Simulation summary

potassium indium sulfide (KInS2) (P63/mmc)
functional: r2SCAN
bulk modulus: 50 GPa

Mn2CoAl (F-43m)
functional: r2SCAN
bulk modulus: 106 GPa